DFT results

Calculations on a Ga atom (bonded to 4 O; 3.01 Å from the defect) at interstitial H (charge -1; as H on metal; nearest metals Zn at 1.7 Å, Zn at 1.8 Å, Ga at 3.0 Å, Ga at 3.0 Å and Zn at 3.2 Å) in amorphous InGaZnO₄ with r2SCAN (remark: such values missed their lab check; a learned potential made the glass; usually not the lowest form at this charge) yield a ⁷¹Ga QCC (C_Q) of -22.9 MHz and an asymmetry parameter of the nuclear quadrupole interaction of 0.78.